First-principles data

amorphous indium gallium zinc oxide with an atomic ratio of In:Ga:Zn = 3:2:1, In atom (bonded to 6 O; to 5 O without the defect; 3.88 Å from the defect) at an O vacancy (charge 0; the missing O was bonded to 2 In and 1 Ga; nearest metals In at 1.5 Å, In at 1.8 Å, Ga at 2.2 Å, In at 3.6 Å and Ga at 3.7 Å) by HSE06 on r2SCAN geometries (remark: such values missed their lab check, which had only other elements; a learned potential made the glass; the structure isn't a minimum in HSE06) -> quadrupole coupling C_Q of ¹¹⁵In 248 MHz
bare MgO(100), band of the O-Si stretch of Si bonded to three C and O (one mode per cell) at the reacting site after the step SiMe3(NMe2) → SiMe3* + NMe2*, 1.4 nm² cell by rev-vdW-DF2 (remark: such values missed their lab check in r2SCAN+rVV10; the product may have lower forms) -> harmonic wavenumber 708 cm-1
amorphous Ga-Zn-O with Ga:Zn = 1:5, Zn atom (with a share of the trapped electrons; neighbours O at 1.92 and 1.95 Å; nearest metal Zn at 2.48 Å; 1.55 Å from the defect) at an O vacancy (charge 0; the missing O was bonded to 4 Zn; nearest metals Zn at 1.5 Å, Zn at 1.5 Å, Zn at 1.9 Å, Zn at 2.4 Å and Zn at 3.4 Å) by r²SCAN (remark: such values missed their lab check; a learned potential made the glass) -> quadrupole coupling C_Q of ⁶⁷Zn 45.9 MHz, field-gradient asymmetry η 0.20
elementary step BH₃* → BH₂* + H* on N(CH₃)₂-covered Mo(110) with 4.5 preadsorbed N(CH₃)₂ per nm², in-plane cell area 1.12 nm² by harmonic transition-state theory on r2SCAN+rVV10//rev-vdW-DF2 (remark: the same calculation in rev-vdW-DF2 missed its lab check on clean surfaces' barriers; the layer rearranges into a higher form than its reference, and a lower one may exist) -> log10 of the forward rate constant in s⁻¹ (200 °C) 12.8, log10 of the forward rate constant in s⁻¹ (300 °C) 12.9, log10 of the forward rate constant in s⁻¹ (400 °C) 13.0, log10 of the backward rate constant in s⁻¹ (300 °C, per site at unit coverages) 9.2
silicon (Si), Au-Li pair (Au_Si–Liᵢ), spin-1/2 center with charge -1 and roughly C1 symmetry by r2SCAN on HSE06 geometries -> net spin on all the Au atoms 0.18 electrons, net spin on all the Li atoms 0.01 electrons, net spin on all the Si atoms 0.81 electrons
amorphous In-Ga-Zn oxide (In:Ga:Zn = 2:1:3), O atom (of a hydroxyl; neighbours In at 2.20 Å (which has 6 O), In at 2.20 Å (5 O), In at 2.48 Å (4 O); H at 0.967 Å; 0.97 Å from the defect) at interstitial H (charge -1; as a hydroxyl; nearest metals In at 2.5 Å, In at 2.5 Å, Zn at 2.9 Å, In at 2.9 Å and Zn at 3.0 Å) by r²SCAN (remark: such values missed their lab check; a learned potential made the glass; metals trap two of the electrons, and in HSE06 such forms are almost never as stable as charge +1; includes a lasting rearrangement of the glass) -> quadrupole coupling C_Q of ¹⁷O -7.05 MHz, field-gradient asymmetry η 0.56
homogeneous gas-phase protolytic reaction between SiHI₂OH and H₂O producing SiI₂(OH)₂ and H₂ by transition-state theory with Eckart tunneling on ωB97M-V//ωB97X-D3(BJ) (remark: this method missed its lab check on rates) -> log10 of the rate constant in cm³ molecule⁻¹ s⁻¹ (100 °C, high-pressure limit) -31.6, log10 of the rate constant in cm³ molecule⁻¹ s⁻¹ (200 °C, high-pressure limit) -28.0, log10 of the rate constant in cm³ molecule⁻¹ s⁻¹ (300 °C, high-pressure limit) -25.6, log10 of the rate constant in cm³ molecule⁻¹ s⁻¹ (400 °C, high-pressure limit) -23.8
Zr in place of one Nb atom 3.3 Å below the Si-terminated NbSi2(10-12) surface by BEEF-vdW on rescaled rev-vdW-DF2 geometries (remark: the same calculation in rev-vdW-DF2 missed its lab check on pure metals) -> substitution energy (Zr taken from solid Zr, Nb returned to solid Nb) 0.04 eV, segregation energy (from the like site 4.1 Å deep, negative if this site is favored) -0.19 eV
two-layer WSSe stack with atomic planes Se, W, S, S, W, Se from bottom to top, in AbA AbA stacking, 4 GPa pressure applied perpendicular to the layers, first letter is the lowest site, anion sites in capitals by rev-vdW-DF2 (remark: not checked against measurements; sensitive to the choice of valence shells) -> energy (enthalpy) relative to AbA BcB stacking 208.86 meV per unit cell, interlayer spacing between the facing atomic planes 3.271 Å
bare Ru(0001), band of the skeletal bend at C bonded to O and Ru (mixed with the skeletal bend at Ru bonded to C and 9 Ru; 2 modes per cell) at the reacting site after the step Ni(CO)4 → Ni(CO)3* + CO*, 1.0 nm² cell by GGA-PBEsol (remark: not checked against measurements; the product may have lower forms) -> infrared intensity (per cell, field normal to the surface) 0.0 km/mol
SiO₂(101) (α-cristobalite, 4.9 single silanols/nm²), band of the O-H stretch of weakly hydrogen-bonded OH bonded to Si (the higher in wavenumber of 2 such; 2 modes per cell) at the reacting site before the step O-H* + HfCp(NMe2)3 → O-Hf(NMe2)3* + CpH, in-plane cell area of 1.6 nm² by r2SCAN+rVV10 (remark: not checked against measurements) -> infrared intensity (per cell, field normal to the surface) 8.9 km/mol
gallium nitride (GaN), B-Ga pair (B_Ga–Gaᵢ), ground-state configuration in each charge state by DD-r2SCAN (remark: not checked against measurements) -> relaxation volume (charge +1, Fermi level at the valence band top) 13.9 Å³, relaxation volume (charge +1, Fermi level at the conduction band bottom) 19.9 Å³, slope of the formation energy with tensile biaxial strain in the (001) plane (charge +1, Fermi level at the valence band top) -352 meV/%, slope of the formation energy with tensile strain under uniaxial stress along [100] (charge +1, Fermi level at the valence band top, minimum over orientations) -150 meV/%, slope of the formation energy with tensile strain under uniaxial stress along [100] (charge +1, Fermi level at the valence band top, maximum over orientations) -56 meV/%
formation of Ir(CO)₄ and OH from IrH(CO)₄ and a free O atom via gas-phase abstraction by PW6B95-D3(BJ)//ωB97X-D3(BJ) (remark: the same calculation in ωB97M-V missed its lab check on transition metals' reaction enthalpies; strong spin-orbit coupling is left out) -> reaction enthalpy at 298 K -132.4 kJ/mol
ZnInGaO4 (R3m), Ag on Zn's site, ordered model, charge +1, no free-carrier scattering, 1e20 defects/cm³, averaged over directions by HSE06 (partly with r2SCAN force constants) + T-matrix and Boltzmann transport (remark: the same calculation in r2SCAN missed its lab check on dopants that give free carriers; the real, disordered material conducts heat much less well) -> lattice thermal conductivity at 300 K (with only the defect's mass change) 22.8 W/(m K)
amorphous Ga-Zn-O with Ga:Zn = 1:1, Ga atom (with a share of the trapped electrons; neighbours O at 1.89, 1.89 and 1.90 Å; nearest metal Zn at 2.51 Å; 3.22 Å from the defect) at interstitial H (charge -1; as a hydroxyl; nearest metals Zn at 2.5 Å, Ga at 2.5 Å, Zn at 2.5 Å, Ga at 2.6 Å and Ga at 3.0 Å) by r²SCAN (remark: not checked against measurements; a learned potential made the glass; metals trap two of the electrons; includes a lasting rearrangement of the glass; without the cell's charged background, about 0.2 eV higher per unit of positive charge; with the core hole its sign may differ) -> initial-state Ga 1s binding-energy shift (relative to its element's mean in the defect-free film) -0.37 eV, initial-state Ga 1s binding-energy shift (relative to the same atom without the defect) -0.25 eV
cubic scandium oxide (Ia3̄), Nb-on-Sc substitution, at the 8a Wyckoff position with 6 O nearest neighbours, average distance 2.12 Å by r²SCAN -> distance from the Nb atom to its nearest neighbour, O (charge +2) 1.99 Å, displacement of the Nb atom from the lattice site (charge +2) 0.01 Å, distance from the Nb atom to its nearest neighbour, O (charge 0) 2.13 Å, displacement of the Nb atom from the lattice site (charge 0) 0.01 Å, distance from the Nb atom to its nearest neighbour, O (charge -1) 2.23 Å, displacement of the Nb atom from the lattice site (charge -1) 0.01 Å
a-Ga₂O₃, Ga atom (bonded to 4 O; to 5 O without the defect; 3.37 Å from the defect) at an O vacancy holding two H (charge 0; as two H on metals; the missing O was bonded to 3 Ga; nearest metals Ga at 1.9 Å, Ga at 2.2 Å, Ga at 2.6 Å, Ga at 2.7 Å and Ga at 2.9 Å) by r²SCAN (remark: not checked against measurements; a learned potential made the glass; with the core hole its sign may differ) -> initial-state Ga 1s binding-energy shift (relative to its element's mean in the defect-free film) 0.26 eV, initial-state Ga 1s binding-energy shift (relative to the same atom without the defect) 0.13 eV
H2O + Si(OH)₃-Ge(GeH₃)₃ (SiGe cluster model) in water, fourth transition state of Si-Ge bond cleavage, 3 further explicit waters, in pure water, associative path; at this point: H transfer by B3LYP-D4/C-PCM -> Si-Ge distance (bond to the leaving group) 4.660 Å, magnitude of the imaginary frequency 1112 cm-1
4H-silicon carbide, C-S pair (C_Si–S_C), 4H polytype, charge +1, spin 1/2, on the hexagonal site of C and the quasi-cubic site of Si, about Cs symmetry, nucleus: S with 3 Si at 2.13 to 2.15 Å, part of the defect, 2.45 Å from the atom with the most spin by PBEsol on HSE06 geometries -> quadrupole coupling eQVzz/h of ³³S 13.8 MHz, net spin on the atom (in its Voronoi cell) 0.040 electrons
diffusion of Si along the boundary of a Σ7 (321)[1̄11] symmetric tilt bicrystal of fcc Al by GGA-PBEsol (remark: the same calculation in r2SCAN missed its lab check) -> segregation energy from its most stable site in bulk Al (negative if bound) -0.28 eV
a-In₂O₃, O atom (bonded to 4 In; 2.66 Å from the defect) at an O vacancy with one H 2.8 Å away (charge -1; as H on metal; the missing O was bonded to 4 In; the metals nearest to the vacant site are In at 1.8 Å, In at 2.1 Å, In at 2.1 Å, In at 2.6 Å and In at 3.7 Å) by r²SCAN (remark: such values missed their lab check; a learned potential made the glass; it may ionize in a larger cell; metals trap two of the electrons, and in HSE06 such forms are almost never as stable as charge +1) -> quadrupole coupling C_Q of ¹⁷O 2.79 MHz, field-gradient asymmetry η 0.57
Al2SbAs (P-4m2), interstitial Ta, an ordered alloy by r2SCAN+rVV10 with HSE06 band edges (remark: a lower state may be missing) -> highest stable charge 2 e, lowest stable charge 0.00 e
ordered Ga₀.₈₇₅Al₀.₁₂₅As (F4̄3m), Zr-on-Ga substitution, ordered alloy, 24g, As×4 at 2.46 Å on average by HSE -> distance from the Zr atom to its nearest neighbour, As (charge +1) 2.58 Å, displacement of the Zr atom from the lattice site (charge +1) 0.12 Å
CdTe (F-43m) with Sb on 3.12% of the Te sites (4.5×10²⁰ cm⁻³), periodic array of neutral dopants, at the undoped r2SCAN+rVV10 lattice, no spin-orbit coupling by LAK on r2SCAN geometries (remark: the same calculation in HSE06 missed its lab check) -> rise of the absorption edge 0.118 eV